Computed values

When a Zn atom (bonded to 4 O; 3.91 Å from the defect) at an O vacancy holding one H (charge -1; as H on metal; the missing O was bonded to 1 In and 2 Zn; nearest metals Zn at 1.6 Å, Zn at 1.8 Å, In at 1.8 Å, Zn at 2.8 Å and In at 2.9 Å) in a-InGaZnO (In:Ga:Zn = 1:1:4) is calculated with DFT (r2SCAN) (remark: such values missed their lab check; a learned potential made the glass; metals trap two of the electrons, and in HSE06 such forms are almost never as stable as charge +1), the quadrupole coupling C_Q of ⁶⁷Zn is -12.7 MHz and the field-gradient asymmetry η is 0.83. When a Zn atom (bonded to 4 O; 2.58 Å from the defect) at an O vacancy with one H 5.5 Å away (charge +1; as H on metal; the missing O was bonded to 1 In and 2 Ga; the metals nearest to the vacant site are Ga at 1.8 Å, Ga at 2.1 Å, In at 2.3 Å, Ga at 2.8 Å and Ga at 3.3 Å) in a-InGaZnO (In:Ga:Zn = 2:3:1) is calculated with LAK on r²SCAN geometries (remark: such values missed their lab check; a learned potential made the glass; the sign means little, as η is near 1), the quadrupole coupling C_Q of ⁶⁷Zn is 19.2 MHz.